DFT results

GaAs(100)-(2×2), ending in As dimers with one H each, etch step *AsH + HBr(g) → Br (on 2 Ga) + *AsH-H (HBr splitting its H-Br bond), cell area 1.28 nm² / r2SCAN+rVV10 (remark: not checked against measurements) / activation barrier (from the adsorbed state) 0.73 eV / transition-state energy (relative to the separated reactants) 0.37 eV / reverse barrier 1.23 eV / overall barrier (largest rise from any state to a later one) 0.73 eV
monoclinic hafnium dioxide (P21/c), Rh_{Hf} defect, M_tot = 0 μ_B at q = -1, M_tot = 1 μ_B at q = -2 / HSE06 + one-dimensional multiphonon theory (remark: the carrier changes its orbital on the way; from an extrapolated curve; such values missed their lab check badly, and real capture can be far faster) / direct multiphonon capture cross-section at 300 K (electron capture at charge -1) 2.9e-17 cm² / direct multiphonon capture cross-section at 150 K (electron capture at charge -1) 7.6e-18 cm² / direct multiphonon capture cross-section at 450 K (electron capture at charge -1) 5e-17 cm² / direct multiphonon capture coefficient at 300 K (electron capture at charge -1) 2.7e-10 cm³/s / activation energy of the capture cross-section near 300 K (electron capture at charge -1) 0.04 eV
uncovered Mo(110) surface, etch step XeF2(g) → F (on 2 Mo) + XeF (on 2 Mo) (XeF2 breaking its Xe-F bond), cell area 1.12 nm² / r2SCAN+rVV10 (remark: not checked against measurements; no saddle was found) / activation barrier (from the start of the path) 0.00 eV
gaseous BBr, name: boron monobromide / binary-encounter-Bethe (BEB) theory on Hartree-Fock orbitals with an ωB97M-V threshold (remark: not checked against measurements) / peak total electron-impact ionization cross section 5.91 Å² / electron energy at the peak of the ionization cross section 62 eV